Crystal & Symmetry & Case & Functional & Remark & Result \\
\hline
orthorhombic Ag1 B1 C4 N2 P2 & #35 & - & MVS & - & electron effective mass 2.45 m_0 \\
orthorhombic Hg2 Mg1 Te3 (100) surface & #44 & 9.2 Å thick film & HSEsol & doubtful: it includes the strain energy of another functional's geometry & E$_{surf}$ 0.24 J/m^2 \\
trigonal Nb1 S8 V2 W1 & #156 & neutral Li at an interstitial site, 36-atom supercell & r2SCAN+D3(BJ) & - & D(E) averaged from about 0.4 eV below to about 0.4 eV above E$_F$ 0.294 states/eV per atom; spin polarization P close to the Fermi level -53.79 %; total magnetization of the cell 7.116 μ_B; maximum site-projected spin moment 0.822 μ_B \\
ZrFeCo4 & F-43m & neutral Fe-on-Co antisite, 24-atom cell & LDA & - & D(E) averaged from about 0.4 eV below to about 0.4 eV above E$_F$ 1.307 states/eV per atom; spin polarization P close to the Fermi level -56.52 %; total magnetization of the cell 29.5 μ_B; maximum site-projected spin moment 2.808 μ_B \\
orthorhombic Cd1 Hg2 Se2 Te1 (100) surface & #36 & 13.2 Å thick film & HSE06 & doubtful: it includes the strain energy of another functional's geometry & E$_{surf}$ 0.12 J/m^2 \\
trigonal C1 Hf1 N1 Zr1 (11-20) surface & #156 & 6.4 Å thick film & BEEF-vdW & doubtful: it includes the strain energy of another functional's geometry & E$_{surf}$ 2.80 J/m^2 \\
LaZnPS & R-3m & (11-20) surface, 4.3 Å film & r²SCAN & - & electron affinity χ 2.76 eV \\
monoclinic Bi1 Ca1 Cl1 O2 (010) surface & #11 & 6.1 Å thick film & vdW-DF3-opt1 & - & calculated E$_g$ 3.23 eV \\
tetragonal Hf1 Si2 Ti2 (100) surface & #127 & 10.3 Å thick film & HSE06 & doubtful: it includes the strain energy of another functional's geometry & E$_{surf}$ 2.58 J/m^2 \\
monoclinic S3 Se1 Ta1 W1 & #6 & two-dimensional crystal, N = 2 layers & vdW-DF2 & doubtful & vacuum work function 5.88 eV \\
cubic Ag1 Cs2 F6 Sc1 & #225 & neutral Ag self-interstitial, 40-atom supercell & MS0 & - & calculated largest E$_g$ near the Fermi energy 2.929 eV; calculated occupied-unoccupied gap 0.183 eV \\
cubic Al1 Mn1 Ru1 Ti1 & #216 & - & PBEsol & - & θ$_D$ from elastic constants 493.1 K \\
tetragonal Pd1 Pt2 & #139 & neutral Pt vacancy, supercell size: 27 atoms, chemical potential limit: Pd-rich & HSE06 & doubtful: it includes the strain energy of another functional's geometry & defect formation energy 1.03 eV \\
rhombohedral As1 Ca1 La1 Se1 & #160 & neutral Se vacancy, 28-atom supercell & r²SCAN & doubtful: the moment doesn't fit the electron count, so bands are partly filled on this k-mesh & total magnetization of the cell 1.193 μ_B; maximum site-projected spin moment 0.042 μ_B \\
cubic Co1 Ga3 Sc1 & #221 & neutral Sc on the Ga site (14-fold site), supercell size: 30 atoms, reference: pure elements & r2SCAN-L & doubtful: it includes the strain energy of another functional's geometry & defect formation energy -0.36 eV \\
cubic C2 N4 Si1 & #224 & - & MACE-MPA-0 (machine-learned potential) & - & H$_V$ (empirical estimate) 1.159 GPa; polycrystalline longitudinal sound velocity 10.11 km s⁻¹; speed of sound (shear waves, polycrystal) 2.521 km s⁻¹; θ$_D$ from elastic constants 309.4 K \\
Heusler TiCo$_2$Al & - & Pt-on-Co substitution, sublattice concentration 1/16 & PBEsol & - & D(E) averaged from about 0.4 eV below to about 0.4 eV above E$_F$ 0.567 states/eV per atom; spin polarization P close to the Fermi level 36.22 %; total magnetization of the cell 8.794 μ_B; maximum site-projected spin moment 0.750 μ_B \\
α-Zr$_2$N$_2$S (11-20) surface & - & 7.2 Å thick film & r²SCAN & - & E$_{surf}$ 1.70 J/m^2 \\
orthorhombic Al2 As3 In1 & #36 & - & LDA & - & calculated E$_g$ 1.20 eV \\
monoclinic Ag4 Co4 Cu1 Ru3 & #8 & - & MACE-MPA-0 (machine-learned potential) & - & largest normal-mode wavenumber at the simulation cell's Brillouin-zone center 240.8 cm-1 \\
orthorhombic Cd2 Mg1 S1 Se2 (010) surface & #71 & 11.0 Å thick film & r²SCAN & - & E$_{surf}$ 0.35 J/m^2 \\
trigonal Cl2 P1 Rh1 & #156 & two-dimensional crystal, 1L nanosheet & r2SCAN+D3(BJ) & - & heat of formation -0.92 eV/atom \\
orthorhombic C1 Na1 (010) surface & #71 & 13.5 Å thick film & LDA & - & ionization potential 5.29 eV \\
Mg2ScZn9 & C2/m & neutral Sc-on-Mg antisite, 36-atom cell, from the pure elements & r²SCAN & - & defect formation energy -1.13 eV \\
trigonal In3 Ni1 Pd1 (11-20) surface & #164 & 8.9 Å thick film & HISS & - & calculated E$_g$ 0.00 eV \\
ramsdellite TiO$_2$ & #62 & As-on-O substitution (site 1 of 2), sublattice concentration 1/16 & r²SCAN & - & substitution energy E$_{sub}$ 7.16 eV \\
trigonal Ca2 In2 S5 & #164 & two-dimensional crystal, 1L nanosheet & rSCAN & doubtful: it includes the strain energy of another functional's geometry & heat of formation -1.48 eV/atom \\
trigonal Sc1 Se2 Y1 & #164 & neutral Sc on the Se site, 36-atom supercell & HSE03 & - & D(E) averaged from about 0.4 eV below to about 0.4 eV above E$_F$ 0.584 states/eV per atom \\
orthorhombic Pt1 Rb2 Te2 (100) surface & #71 & 4.0 Å thick film & HISS+SOC & - & calculated E$_g$ 0.81 eV \\
Hf4TiV2N7 & R3m & - & PET-OMat-S (machine-learned potential) & not the ground state & C44 168.5 GPa; ν (Hill average) 0.255 \\
CsLaSTe & R3m & Y substituting for La, 1 in 13 & DD-RSH-CAM & - & calculated largest E$_g$ near the Fermi energy 2.853 eV; calculated occupied-unoccupied gap 2.853 eV \\
Pd4Au5 & Immm & (001) surface, 11.9 Å film & HSE06 & doubtful: it includes the strain energy of another functional's geometry & E$_{surf}$ 1.45 J/m^2 \\